When a full inhibitor layer of butanethiol (bound by BuSH → C4H9S* + ½ H2) on bare Mo(110) slab (1.54 nm² cell, 5.9 molecules per nm²) is calculated with optB88-vdW//r2SCAN+rVV10 (remark: r2SCAN+rVV10 missed its lab check on layers' densities and losses), the total reaction energy of the layer divided by its number of molecules is -2.61 eV and the reaction energy of putting back the most weakly held molecule is -2.44 eV. We ran transition-state theory on rev-vdW-DF2//r2SCAN+rVV10 on tetrakis(dimethylamido)hafnium adsorbed on a full inhibitor layer of hexamethyldisilazane (bound by SiMe3(NHSiMe3) + H* → SiC3H9* + SiC3H11N; 2.5 per nm²) on amorphous HfO2 with 6.7 OH per nm² (1.19 nm² cell, gas at 10 Pa) (remark: not checked against measurements; one patch of a glass that a learned potential made; with estimated vibrations) and found that its log10 of the fractional coverage of physisorbed or chemisorbed intact molecules in equilibrium with the gas at 250 °C, not counting reactions is -9.5. When the transition state of the gas-phase reaction Hf(CH3O)(MeCp)2(CH3) + cyclo[NHSiH2NHSiH2] → Hf(cyclo[NSiH2NHSiH2])(CH3O)(MeCp)(CH3) + MeCpH (singlet path; second reactant: a molecular model of a silazane ring of two Si; surface modeled: silicon nitride; MeCpH: 1-methylcyclopentadiene) is calculated with ωB97X-D3(BJ), the imaginary frequency magnitude is 1365 cm⁻¹ and the net Hirshfeld charge on the first reactant moiety is 0.05 e. We ran harmonic transition-state theory on optB88-vdW//rev-vdW-DF2 on the surface reaction CH2CHCCH(a) → CHCHCCH(a) + H(a) on the Si termination of hexagonal MoSi2(10-11) (remark: the same calculation in rev-vdW-DF2 missed its lab check on barriers; a much lower path may exist) and found that its log10 of the rate constant of the forward reaction in s⁻¹ at 200 °C is 1.5, its log10 of the rate constant of the forward reaction in s⁻¹ at 300 °C is 3.5, its log10 of the rate constant of the forward reaction in s⁻¹ at 400 °C is 5.0, its base-10 logarithm of the per-site reverse rate constant in s⁻¹ at 300 °C and unit coverages is 3.6 and its log10 of the reactive sticking coefficient at 300 °C is 0.0. When a defect pair of an In vacancy and In-site Hf in ZnGaInO4 in P2/m (Ga and Zn ordered in rows, charge -1, spin 1/2, on the In site with 6 O at a mean 2.19 Å and the In site with 6 O at a mean 2.19 Å, about C1 symmetry, nucleus: Ga with 5 O at 1.87 to 2.17 Å, 4.8 Å from the atom with the most spin) is calculated with PBEsol on HSE06 geometries (remark: the isotropic part lacks core polarization), the isotropic hf interaction constant a of ⁶⁹Ga is -9.49 MHz and the ⁶⁹Ga anisotropic hyperfine parameter b (A∥ = a + 2b) is 0.41 MHz. We ran r2SCAN+rVV10 on AlMe2(OiPr) adsorbed on bare Ta(110) (coverage 0.81 per nm², intact) (remark: this method missed its lab check; counts from the monomer, though the vapour can be largely dimers; at best metastable, as a reacted form is lower in r2SCAN+rVV10) and found that its adsorbate binding energy E_b (more negative = stronger binding) is -2.99 eV. We ran HISS on a Si dangling bond (two O neighbors and one Si neighbor) near the interface between SiO2 and Si0.75Ge0.25(110) pseudomorphically strained to Si (1.4 Å into the amorphous SiO2 from interface 1, total charge 0, reaction: Si-H → bare Si + H in a nearby bond) (remark: one path at one site in one model; the bonds that change differ from those named; the same calculation in HSE06 missed its lab check) and found that its energy difference between final and initial states, E_f − E_i is 2.65 eV. When O-site As in wurtzite ZnO in P63mc (charge +1, spin 1, about C1 symmetry) is calculated with HSE06, the total spin population on the As atoms is 1.12 electrons, the total spin population on the O atoms is 0.54 electrons and the total spin population on the Zn atoms is 0.34 electrons. We ran rev-vdW-DF2 on the reaction C2H4* → CH2CH* + H* on N-terminated ε-TaN(10-11) (remark: not checked against measurements) and found that its reaction energy for separately adsorbed reactants and products is -0.45 eV. When a vacant O site near the interface of SiO2 on both polar faces of GaN (1.8 Å into the amorphous SiO2 from interface 2, the N face, (000-1), of GaN against SiO2, at a site bonded to 1 Ga + 1 Si) is calculated with HSE06 (remark: one site in one model), the net spin magnetic moment in charge state 0 is 0.00 μ_B and the smallest Si-Ga spacing across the vacancy for defect charge 0 is 2.48 angstrom. We ran PBEsol at r2SCAN's lattice on a defect pair of a H interstitial and an In vacancy in cubic In2O3 (charge -2, C1 symmetry, local vibrational mode: the 3rd highest of 3, a bend or wag of H across its bond to O) and found that its mode frequency (harmonic) is 845 cm⁻¹. When the reaction AlBr3* → Al vacancy + AlBr3(g) at a top Al atom (originally bonded to 5 F) on amorphous AlF3 (1.39 nm² cell) is calculated with HSE06-D3(BJ)//r2SCAN+rVV10 (remark: not checked against measurements; a state may be metastable; one site of one small amorphous model), the ΔE_des of the etch product is 2.83 eV. When a vacancy on As's site in cubic BAs in F-43m (charge +1, no free-carrier scattering) is calculated with HSE06 (partly with r2SCAN force constants) + T-matrix and Boltzmann transport (remark: the same calculation in r2SCAN missed its lab check on dopants that give free carriers; from a small supercell, whose images affect the defect strongly; a lower structure may have been missed; this charge state may not be the stable one), the defect density required to reduce the lattice thermal conductivity by 10% at room temperature is 2.4e+17 cm^-3 and the defect density required to reduce the lattice thermal conductivity by 50% at room temperature is 2.4e+18 cm^-3. When a capacitor at V = 0 (film: wurtzite Al0.75Sc0.25N (0001), both electrodes: TaN (111) with N termination) (8 cation planes thick, ordered alloy with zigzag chains of the rarer cation, rock-salt TaN strained to fit the film, abrupt single-domain model) is calculated with r2SCAN+rVV10 (remark: not checked against measurements), the minimum in-plane principal strain applied to the electrode to match the film (positive for tension) is 3.4 % and the highest eigenvalue of the in-plane strain tensor of the electrode matched to the film (tension positive) is 4.1 %. We ran ωB97X-D3(BJ) on gaseous HfCl4(PH3)⁺ (doublet, cation of: tetrachloro(phosphine)hafnium) and found that its maximum Hirshfeld spin population ρ_s(Cl) is 0.11 and its integrated Hirshfeld spin density on the phosphine ligand is 0.64. We ran transition-state theory on r2SCAN+rVV10 on the reaction Hf(NEtMe)4 → Hf(NEtMe)3* + NEtMe* (Hf(NEtMe)4 = tetrakis(ethylmethylamido)hafnium) at a full inhibitor layer of butylphosphonic acid (bound by BuPO3H2 → PC4H10O3* + ½ H2; 5.4 per nm²), less one molecule per cell, on bare Cu(111) slab (1.48 nm² cell, gas at 10 Pa) (remark: not checked against measurements; a surface atom is drawn up, over an unknown barrier; from a constrained structure, not a true saddle; the final products' energy is unknown; the inhibitors move aside, over an unknown barrier; the reference layer relaxed to a lower form; with estimated vibrations) and found that its log10 of the net rate per site in s⁻¹ at 150 °C, for this reaction in the absence of competing ones is -47.0, its log10 of the net rate per site in s⁻¹ at 250 °C, for this reaction in the absence of competing ones is -39.1 and its log10 of the net rate per site in s⁻¹ at 350 °C, for this reaction in the absence of competing ones is -33.7. When rock-salt MgO ((111) film at +2% biaxial strain, space group R-3m) is calculated with r2SCAN+rVV10 (remark: not checked against measurements), the O contribution to the valence band maximum is 0.98, the O character of the CBM is 0.51 and the Mg character of the CBM is 0.49. When AlN (wurtzite), Gd content 4.17% of cation sites (stress-free, one quasi-random Al46Gd2N48 cell) is calculated with r2SCAN+rVV10, the mean Bader charge on Al atoms is 2.50 e, the mean Bader charge on Gd atoms is 1.87 e and the mean Bader charge on N atoms is -2.47 e. We ran r2SCAN+rVV10 on individual Mo atom on a free-standing 1H-WS2 membrane with a defect cut from its upper face by removing one W and three S atoms bonded to it (remark: this method missed its lab check) and found that its E_ads at the most favorable site, referenced to the isolated atom, positive for binding is 7.32 eV, its most favourable site energy per Mo atom relative to bulk Mo is -1.33 eV and its ΔE_min (ref. adatom on pristine sheet) is -6.51 eV. We ran r2SCAN+rVV10 on bis(ethylbenzene)molybdenum adsorbed on a full inhibitor layer of bis(dimethylamino)dimethylsilane (bound by SiMe2(NMe2)2 + H* → SiC4H12N* + C2H7N; 1.8 per nm²), less one molecule per cell, on amorphous Al2O3 with 7.2×10¹⁴ OH/cm² (1.11 nm² cell) (remark: crowded by its periodic images; one patch of a glass that a learned potential made; the slab has a lower form) and found that its minimum Mo(molecule)–H(surface) distance is 2.76 angstrom, its precursor Mo height above the top non-hydrogen atom of the undisturbed layer is 0.1 angstrom and its total Bader charge of the adsorbed molecule is 0.05 e. When NiSi in Pnma (MnP-type structure, axes b < a < c, in tension along [011], other stresses relaxed) is calculated with r2SCAN (remark: the structure may change to another form before the highest stress), the transverse strain ε_[100] under an applied tensile strain of 8.8% is -2.3 %, the transverse strain ε_[100] under an applied tensile strain of 9.4% is -2.5 %, the transverse strain ε_[100] under an applied tensile strain of 10% is -2.7 %, the transverse strain ε_[100] under an applied tensile strain of 11.2% is -3.1 %, the transverse strain ε_[100] under an applied tensile strain of 11.9% is -3.3 % and the transverse strain ε_[100] under an applied tensile strain of 12.5% is -3.5 %. We ran HISS on V_O near the a-Al2O3/a-InGaZnO4 interface (5.1 Å into the amorphous Al2O3 from interface 1, at a site bonded to 4 Al) (remark: one site in one model; shallow levels aren't counted; a nearby site is lower; a lower state of another sort isn't counted; a lower structure may be missing) and found that its lowest-formation-energy charge state across the whole amorphous InGaZnO4 band gap is 2 e. We ran LDA on Pca2₁ Hf0.5Zr0.5O2 with 6.25% Al on cation sites, compensated by vacancies on 1.56% of O sites ((111) film at -1% biaxial strain, one quasi-random Hf15Zr15Al2O63 cell, uniform polarization reversal through the tetragonal structure) (remark: not checked against measurements; the tetragonal structure is distorted) and found that its polarization reversal barrier is 43.9 meV per formula unit, its energy difference between the reversed and initial states at fixed dopant positions is 36.2 meV per formula unit and its spontaneous polarisation along c, taken as half the switched charge is 47.3 μC/cm². We ran r2SCAN+rVV10 with HSE06 band edges on a Ru interstitial in zinc blende InSb in F-43m (remark: a lower state may be missing; a further charge may be stable; this method missed its lab check) and found that its lowest thermodynamically stable charge state is 0.00 e. We ran rev-vdW-DF2 on the reaction SiCl2N(C(CH3)(NCH3))(CH3)* → Me-amd* + SiCl2* on Si-terminated NiSi2(111) (Me-amd: N,N'-dimethylacetamidinate) (remark: this method missed its lab check) and found that its forward activation barrier from the adsorbed reactant is 0.79 eV. When the gas-phase reaction ZnCl(NHEt) → ZnHCl + HN=CHMe is calculated with ωB97M(2)//PBE0-D3(BJ) (remark: not checked against measurements), the one-step enthalpic barrier at 298 K is 174.8 kJ mol⁻¹. We ran LDA on r2SCAN+rVV10 geometries on Al substituting for Zr paired with an O vacancy at the 180° domain wall on (100) in polar orthorhombic (Pca2₁) ZrO2 (with the tetragonal pattern reversed and the polar layers in register, charge +1, defect at (0, 0, 0) and (0.25, -0.25, 0.25) of the non-polar parent's cell, 3-fold O site, one defect per 51 Å² of wall) (remark: not checked against measurements; the defect changes its form as the wall passes; a layer can be half reversed, so the wall's places are only nominal; uncorrected for its images' field, which can attract the wall) and found that its defect–domain-wall binding energy (positive = attractive) is 0.883 eV. We ran HSE06-D3//r2SCAN+rVV10 on H2O on unpassivated NiO(100) (coverage 0.73 per nm², intact) (remark: not checked against measurements; no Hubbard U) and found that its adsorbate binding energy E_b (more negative = stronger binding) is -0.61 eV. When Al substituting for Si at the Σ11 (113)[1-10] symmetric tilt grain boundary in fluorite CoSi2 (most stable site, one solute atom per 0.94 nm²) is calculated with r2SCAN, the solute-to-nearest-Co distance for the Al solute is 2.41 angstrom, the solute-to-nearest-Si distance for the Al solute is 2.54 angstrom and the Voronoi volume of the Al solute is 14.7 Å3. We ran HSE06 at r2SCAN's lattice on a defect pair of a H interstitial and O-site C in ordered Hf0.5Zr0.5O2 in Pc (polar orthorhombic phase, Hf and Zr in alternate (001) planes, charge -1, at a 4-fold site of O, C1 symmetry) and found that its carbon–hydrogen bond distance in the defect center is 1.099 angstrom. When B on Si's site next to N on O's site in alpha-quartz SiO2 in P3221 (charge +1, spin 1/2, about C1 symmetry, nucleus: O with 2 Si at 1.60 to 1.64 Å, 2.88 Å from the atom with the most spin) is calculated with r2SCAN on HSE06 geometries, the oxygen-17 quadrupole coupling constant (QCC) is -5.68 MHz and the spin-up minus spin-down electron count in the atom's Voronoi cell is 0.008 electrons. When crystalline germanium (Fd-3m) with 2.0×10²⁰ cm⁻³ of arsenic impurities occupying 0.463% of the lattice sites (periodic array of neutral dopants, at the undoped r2SCAN lattice, no spin-orbit coupling, conduction band edge taken at L) is calculated with TASK on r2SCAN geometries (remark: the same calculation in HSE06 missed its lab check; the band edge that is followed isn't the host's outermost in this method), the computed E_g(charged) − E_g(neutral) for the undoped host with as many extra electrons in jellium is -0.004 eV.